HSE06 gives LaGaTeSe in No. 26 a calculated bandgap of 0.63 eV.
vdW-DF-cx gives 2H-WS$_2$ ([11$\bar{2}$0] axis strained by +2.25%, remaining dimensions unchanged) a calculated minimum direct energy gap of 1.702 eV. Experiment gives unstrained WS2 (P63/mmc) a smallest direct gap of 2.0 eV (300 K, A exciton transition energy, exciton binding not added).
r2SCAN+rVV10 gives Ti$_2$Bi$_5$S$_{12}$ in No. 12 an electronic DOS in a window of about ±0.4 eV centered on the Fermi energy of 0.414 states/eV per atom.
PET-OMat-S (machine-learned potential) predicts that SnGeO$_2$ in No. 4 has an ω$_{max}$(Γ) of the simulation cell of 454.9 1/cm and a mixing energy relative to SnO and GeO in the P213 structure of -9.920 meV per atom.
r2SCAN gives Cs2SrMgBr6 in Fm-3m (remark: doubtful) a harmonic mean of the directional hole effective masses of 1.399 mₑ.
HISS predicts that NiAs-type TiS (-1.6% (10$\bar{1}$0) biaxial strain) has a calculated bandgap of 0.00 eV.
HSE06 predicts that YHfRu$_2$ in No. 123 has a mean atomic volume of 18.0 A^3/atom.
r2SCAN-L predicts that Hf$_2$PdSi$_2$ in No. 71 has an electronic DOS in a window of about ±0.2 eV centered on the Fermi energy of 0.533 states/eV per atom.